Computed values

AgGdSi in No. 189, substitutional Hf impurity at the Gd site (HfGd), 1-in-9 replacement by DFT-r2SCAN => ΔE_sub 0.86 eV
CoCu2RuTi4 in No. 99, neutral Ti-on-Ru antisite defect (TiRu), 32-site supercell by DFT-r2SCAN (remark: doubtful) => average nearest-neighbor outward relaxation at the defect site 0.026 Å, maximum displacement of a host atom from its unrelaxed position 0.093 Å
F3O3TeTl3 in No. 146, substitutional In impurity at the Tl site (InTl) (next to 3 F and 3 O), 1-in-9 replacement by DFT-r2SCAN (remark: doubtful) => ΔE_sub 0.01 eV
Ca3LaSr2Te6 in No. 12, substitutional Ba impurity at the Sr site (BaSr), 1-in-6 replacement by DFT-HSE06 => ΔE_sub -0.05 eV
Co2GaIr2Mn2Si in No. 115, substitutional Cu impurity at the Ga site (CuGa), 1-in-4 replacement by DFT-r2SCAN => ΔE_sub 1.68 eV
Ca2Cu3Ga4Zn in No. 115, neutral Ga-on-Cu antisite defect (GaCu) (4-fold site), 30 atoms per supercell, pure elements as reference by DFT-HSE06 (remark: doubtful: it includes the strain energy of another functional's geometry) => defect formation energy -0.42 eV
(11-20)-oriented AuGaN2Zr4 surface in No. 187, 4.9 Å thick by PET-OMAD-S (machine-learned potential) => surface energy 1.84 J/m²
(1 1 0)-oriented HfMoNb2 surface in No. 123, 6.8 Å thick by DFT (LDA) (remark: doubtful: it includes the strain energy of another functional's geometry) => surface energy 2.40 J/m²